ferroelectric orthorhombic HfO2, pair made of a magnesium substitutional on hafnium and a tantalum substitutional on hafnium, charge 0, spin 1/2, about C1 symmetry, nucleus: Hf with 7 O at 2.02 to 2.26 Å, 2.24 Å from the atom with the most spin | DFT-HSE06 (remark: this charge is never the stable one; the electron may be partly the host's own; the isotropic part lacks core polarization) | ¹⁷⁷Hf A-tensor eigenvalue of smallest magnitude -15.1 MHz | ¹⁷⁷Hf A-tensor eigenvalue of intermediate magnitude -15.9 MHz | hafnium-177 hyperfine interaction tensor eigenvalue farthest from zero -16.3 MHz